Simulation summary

elemental silicon (Fd-3m), silicon vacancy at the full screw dislocation, Burgers vector 1/2⟨110⟩, line along ⟨110⟩, core structure: glide set, reconstructed with a double period, one defect per 15.4 Å of line
functional: r²SCAN
remark: not checked against measurements
Fermi level above the bulk VBM at which the defect in the bulk changes between charge states +1 and 0: 0.03 eV
Fermi level above the bulk VBM at which the defect in the bulk changes between charge states 0 and -1: 0.56 eV
Fermi level above the bulk VBM at which the defect in the bulk changes between charge states -1 and -2: 0.70 eV

carborundum (P63mc), C vacancy at the C-core 30° Shockley partial in the basal plane, 4H polytype, Burgers vector 1/3⟨1-100⟩, line along ⟨11-20⟩, glide plane (0001), core structure: glide set, with its core atoms paired along the line, one defect per 12.3 Å of line
functional: HSE06 on r2SCAN geometries
remark: not checked against measurements
Fermi level above the bulk VBM at which the defect in the bulk changes between charge states -1 and -2: 2.74 eV

gallium monoarsenide (F-43m), P_Ga at the As core of the 90° Shockley partial dislocation, Burgers vector 1/6⟨112⟩, line along ⟨110⟩, glide plane (111), core structure: glide set, with the double-period reconstruction, one defect per 16.0 Å of line
functional: r²SCAN
remark: not checked against measurements; includes the potential of a charged line, which depends on the cell
core-site defect level (0/-1) above bulk Ev: 0.35 eV
core-site defect level (-1/-2) above bulk Ev: 0.52 eV